{"compound": "reaction N2H4* + Br* → NH2NH* + HBr* on the Mo(321) surface", "method": "r2SCAN+rVV10//rev-vdW-DF2", "remark": "not checked against measurements", "reaction energy with each species adsorbed separately [eV]": 1.74}
{"compound": "the reaction CH3CHCH* → CH3CCH* + H* on Ru(10-15)", "method": "rev-vdW-DF2", "remark": "not checked against measurements", "reaction energy with each species adsorbed separately [eV]": -0.70}